Simulation summary

PET-OMat-S (machine-learned potential) gives Y3Cu2In3 (P-62m) an elastic constant C44 of 42.17 GPa, a VRH Poisson's ratio of 0.315, a longitudinal sound velocity vl (polycrystalline) of 3.866 km/s, a polycrystalline transverse sound velocity of 2.009 km/s and a Debye temperature (elastic) of 234.9 K.

PET-OMat-S (machine-learned potential) predicts that rhombohedral AlCu4Ni2 (R3m) has an elastic constant C44 of 52.39 GPa, a VRH Poisson's ratio of 0.330, a longitudinal sound velocity vl (polycrystalline) of 5.279 km/s, a polycrystalline transverse sound velocity of 2.656 km/s and a Debye temperature (elastic) of 388.7 K.

BEEF-vdW gives hexagonal CaBaP2 (P-6m2) an elastic constant C44 of 25.97 GPa, a VRH Poisson's ratio of 0.247, a longitudinal sound velocity vl (polycrystalline) of 4.792 km/s, a polycrystalline transverse sound velocity of 2.778 km/s and a Debye temperature (elastic) of 297.3 K.

DFT (PBEsol) gives trigonal PbCoO6At (P312) an elastic constant C44 of 41.34 GPa, a VRH Poisson's ratio of 0.302, a longitudinal sound velocity vl (polycrystalline) of 4.283 km/s, a polycrystalline transverse sound velocity of 2.280 km/s and a Debye temperature (elastic) of 316.8 K.

PET-OMat-S (machine-learned potential) gives rhombohedral InHgPSe (R3m) an elastic constant C44 of 19.08 GPa, a VRH Poisson's ratio of 0.302, a longitudinal sound velocity vl (polycrystalline) of 3.522 km/s, a polycrystalline transverse sound velocity of 1.874 km/s and a Debye temperature (elastic) of 204.4 K.

MACE-MPA-0 (machine-learned potential) predicts that hexagonal Al2Fe3Si (P6_3/mmc) has an elastic constant C44 of 51.34 GPa, a VRH Poisson's ratio of 0.320, a longitudinal sound velocity vl (polycrystalline) of 6.826 km/s, a polycrystalline transverse sound velocity of 3.513 km/s and a Debye temperature (elastic) of 507.8 K.

MACE-MPA-0 (machine-learned potential) gives tetragonal AlMg2NaS4 (I-42m) an elastic constant C44 of 29.17 GPa, a VRH Poisson's ratio of 0.352, a longitudinal sound velocity vl (polycrystalline) of 5.783 km/s, a polycrystalline transverse sound velocity of 2.763 km/s and a Debye temperature (elastic) of 325.1 K.

PET-MAD-S 1.6 (machine-learned potential) gives rhombohedral Ca2SrBa4 (R-3m) an elastic constant C44 of 4.41 GPa and a VRH Poisson's ratio of 0.304.

SevenNet-0 (machine-learned potential) predicts that BaCa2Au2 (I4/mmm) has an elastic constant C44 of 8.49 GPa, a VRH Poisson's ratio of 0.331, a longitudinal sound velocity vl (polycrystalline) of 2.709 km/s, a polycrystalline transverse sound velocity of 1.362 km/s and a Debye temperature (elastic) of 142.3 K.

PET-MAD-S 1.6 (machine-learned potential) predicts that tetragonal Rh4Sc (I4/m) has an elastic constant C44 of 112.1 GPa, a VRH Poisson's ratio of 0.293, a longitudinal sound velocity vl (polycrystalline) of 5.462 km/s, a polycrystalline transverse sound velocity of 2.954 km/s and a Debye temperature (elastic) of 400.5 K.

PET-OMAD-S (machine-learned potential) predicts that tetragonal Zn2BaAsSb (P4/nmm) has an elastic constant C44 of 30.22 GPa, a VRH Poisson's ratio of 0.329, a longitudinal sound velocity vl (polycrystalline) of 3.551 km/s, a polycrystalline transverse sound velocity of 1.792 km/s and a Debye temperature (elastic) of 208.4 K.

MACE-MPA-0 (machine-learned potential) predicts that tetragonal RhCrHf2 (P4/mmm) has an elastic constant C44 of 58.05 GPa, a VRH Poisson's ratio of 0.307, a longitudinal sound velocity vl (polycrystalline) of 4.347 km/s, a polycrystalline transverse sound velocity of 2.292 km/s and a Debye temperature (elastic) of 296.9 K.